{"formula": "ZnO", "case": "substitutional K on the Zn site", "xc": "the study of a defect (r2SCAN, along one configuration coordinate)", "full width at half height of the defect luminescence band at 300 K [eV]": 0.38, "Huang–Rhys parameter S of the defect center": 7.4}
{"formula": "Y4Al2O9", "sg": "P21/c", "case": "Cr on Al's site", "xc": "the study of a defect (r2SCAN, along one configuration coordinate)", "full width at half height of the defect luminescence band at 300 K [eV]": 0.81, "Huang–Rhys parameter S of the defect center": 23.3}
{"formula": "β-CdP2", "sg": "P43212", "case": "substitutional Cr on the P site", "xc": "the study of a defect (r2SCAN, along one configuration coordinate)", "full width at half height of the defect luminescence band at 300 K [eV]": 0.32, "Huang–Rhys parameter S of the defect center": 13.9}
{"formula": "Sb3AsS6", "sg": "Pmc21", "case": "Ni on Sb's site", "xc": "the study of a defect (r2SCAN+rVV10, along one configuration coordinate)", "full width at half height of the defect luminescence band at 300 K [eV]": 0.30, "Huang–Rhys parameter S of the defect center": 5.5}
{"formula": "wolframite-type ScTaO4", "sg": "P2/c", "case": "substitutional P on the O site", "xc": "the study of a defect (r2SCAN, along one configuration coordinate)", "full width at half height of the defect luminescence band at 300 K [eV]": 0.62, "Huang–Rhys parameter S of the defect center": 16.5}
{"formula": "Bi24V2O41", "sg": "P222", "case": "Sn on V's site", "xc": "the study of a defect (r2SCAN, along one configuration coordinate)", "full width at half height of the defect luminescence band at 300 K [eV]": 0.55, "Huang–Rhys parameter S of the defect center": 17.2}
{"formula": "MgBeSi2P4", "sg": "I-4", "case": "Sn on P's site", "xc": "the study of a defect (r2SCAN, along one configuration coordinate)", "full width at half height of the defect luminescence band at 300 K [eV]": 0.29, "Huang–Rhys parameter S of the defect center": 6.4}
{"formula": "Cd2Zn2TeSe3", "sg": "C2", "case": "substitutional Au on the Cd site", "xc": "the study of a defect (r2SCAN+rVV10, along one configuration coordinate)", "full width at half height of the defect luminescence band at 300 K [eV]": 0.23, "Huang–Rhys parameter S of the defect center": 9.0}
{"formula": "LiNb3O8", "sg": "P21/c", "case": "substitutional N on the O site", "xc": "the study of a defect (r2SCAN, along one configuration coordinate)", "full width at half height of the defect luminescence band at 300 K [eV]": 0.70, "Huang–Rhys parameter S of the defect center": 17.1}
{"formula": "Cd5Se4S", "sg": "P3m1", "case": "substitutional As on the S site", "xc": "the study of a defect (r2SCAN+rVV10, along one configuration coordinate)", "full width at half height of the defect luminescence band at 300 K [eV]": 0.33, "Huang–Rhys parameter S of the defect center": 17.4}
{"formula": "Ba3ScBi3", "sg": "Cmce", "case": "substitutional Zn on the Sc site", "xc": "the study of a defect (r2SCAN+rVV10, along one configuration coordinate)", "full width at half height of the defect luminescence band at 300 K [eV]": 0.24, "Huang–Rhys parameter S of the defect center": 18.4}
{"formula": "Y3ScO6", "sg": "Ia-3", "case": "substitutional vanadium on the Y site", "xc": "the study of a defect (r2SCAN, along one configuration coordinate)", "full width at half height of the defect luminescence band at 300 K [eV]": 0.67, "Huang–Rhys parameter S of the defect center": 17.4}
{"formula": "Li3PaS4", "sg": "P2/c", "case": "substitutional N on the S site", "xc": "the study of a defect (r2SCAN, along one configuration coordinate)", "full width at half height of the defect luminescence band at 300 K [eV]": 0.45, "Huang–Rhys parameter S of the defect center": 16.6}
{"formula": "SnS2", "sg": "Fd-3m", "case": "substitutional In on the Sn site", "xc": "the study of a defect (r2SCAN, along one configuration coordinate)", "full width at half height of the defect luminescence band at 300 K [eV]": 0.38, "Huang–Rhys parameter S of the defect center": 18.4}
{"formula": "Ag2Ga2Se3S", "sg": "C2", "case": "substitutional Ni on the Ga site", "xc": "the study of a defect (r2SCAN, along one configuration coordinate)", "full width at half height of the defect luminescence band at 300 K [eV]": 0.24, "Huang–Rhys parameter S of the defect center": 9.1}
{"formula": "rock-salt MgS", "case": "substitutional N on the S site", "xc": "the study of a defect (r2SCAN, along one configuration coordinate)", "full width at half height of the defect luminescence band at 300 K [eV]": 0.59, "Huang–Rhys parameter S of the defect center": 29.1}
{"formula": "chalcopyrite MgGeP2", "case": "substitutional vanadium on the Ge site", "xc": "the study of a defect (r2SCAN, along one configuration coordinate)", "full width at half height of the defect luminescence band at 300 K [eV]": 0.23, "Huang–Rhys parameter S of the defect center": 3.7}
{"formula": "Pb8Zr5Ti3O24", "sg": "Pm", "case": "substitutional In on the Zr site", "xc": "the study of a defect (r2SCAN, along one configuration coordinate)", "full width at half height of the defect luminescence band at 300 K [eV]": 0.56, "Huang–Rhys parameter S of the defect center": 18.4}
{"formula": "InAlP2", "sg": "P-4m2", "case": "substitutional Cr on the In site", "xc": "the study of a defect (r2SCAN, along one configuration coordinate)", "full width at half height of the defect luminescence band at 300 K [eV]": 0.22, "Huang–Rhys parameter S of the defect center": 4.0}
{"formula": "GaAl3P4", "sg": "P-43m", "case": "vacant Ga site", "xc": "the study of a defect (r2SCAN, along one configuration coordinate)", "full width at half height of the defect luminescence band at 300 K [eV]": 0.28, "Huang–Rhys parameter S of the defect center": 7.6}
{"formula": "monoclinic fergusonite LuNbO4", "case": "substitutional Ge on the Nb site", "xc": "the study of a defect (r2SCAN, along one configuration coordinate)", "full width at half height of the defect luminescence band at 300 K [eV]": 0.69, "Huang–Rhys parameter S of the defect center": 30.3}
{"formula": "zircon-type ScVO4", "sg": "I41/amd", "case": "Ti on V's site", "xc": "the study of a defect (r2SCAN, along one configuration coordinate)", "full width at half height of the defect luminescence band at 300 K [eV]": 0.58, "Huang–Rhys parameter S of the defect center": 12.3}
{"formula": "Cu2ZnSiTe2S2", "sg": "C2", "case": "Ni on Si's site", "xc": "the study of a defect (r2SCAN, along one configuration coordinate)", "full width at half height of the defect luminescence band at 300 K [eV]": 0.17}
{"formula": "NiSi64", "sg": "R-3m", "case": "substitutional Rh on the Si site", "xc": "the study of a defect (r2SCAN, along one configuration coordinate)", "full width at half height of the defect luminescence band at 300 K [eV]": 0.23, "Huang–Rhys parameter S of the defect center": 6.0}